{"formula": "gaseous W(CO)5(SMe2)", "case": "name: pentacarbonyl(dimethyl sulfide)tungsten", "xc": "ωB97M-V//ωB97X-D3(BJ)", "weight of C-centered 2p orbitals in the fragmented anion's excess-electron orbital [%]": 45, "weight of W-centered 5d orbitals in the fragmented anion's excess-electron orbital [%]": 20, "weight of O-centered 2p orbitals in the fragmented anion's excess-electron orbital [%]": 19, "weight of W-centered 6s orbitals in the fragmented anion's excess-electron orbital [%]": 4, "portion of the attached electron's MO in the fragmented anion not spanned by the occupied free-atom shells [%]": 8, "root-mean-square radius of the orbital occupied by the excess electron in the dissociated anion [Å]": 2.2}
{"formula": "gaseous W(C2H4)(CO)5", "case": "name: pentacarbonyl(ethylene)tungsten", "xc": "ωB97M-V//ωB97X-D3(BJ)", "weight of C-centered 2p orbitals in the fragmented anion's excess-electron orbital [%]": 49, "weight of O-centered 2p orbitals in the fragmented anion's excess-electron orbital [%]": 19, "weight of W-centered 5d orbitals in the fragmented anion's excess-electron orbital [%]": 18, "portion of the attached electron's MO in the fragmented anion not spanned by the occupied free-atom shells [%]": 7, "root-mean-square radius of the orbital occupied by the excess electron in the dissociated anion [Å]": 2.3}